Simulation summary

β-N4Si3 in P6_3/m, no. 176, Pd at the Si position, net charge -1, electron spin 3/2, roughly Cs local symmetry; r2SCAN on HSE06 geometries (remark: the ground state is unsure); integrated spin density summed over all N sites: 1.39 electrons; integrated spin density summed over all Pd sites: 1.48 electrons; integrated spin density summed over all Si sites: 0.13 electrons